First-principles data

## O vacancy with added 2 Cl near the interface of SiO2 on Si(001) (model 2), at a depth of 0.8 Å in the Si from interface 1
DFT-HSE06 results
remark: one site in one model; includes a wider rearrangement of the stack; not checked against measurements
total binding energy with respect to 2 isolated Cl atoms (positive = stable), with the charge state held at 0: 5.18 eV
binding energy of 2 Cl atoms with respect to free atoms, positive for bound, Fermi level at the Si valence-band edge: 5.18 eV
binding energy of 2 Cl atoms with respect to free atoms, positive for bound, Fermi level at the middle of the Si band gap: 5.18 eV
binding energy w.r.t. 2 gas-phase Cl atoms (positive when bound), Fermi level at the conduction band edge of Si: 5.18 eV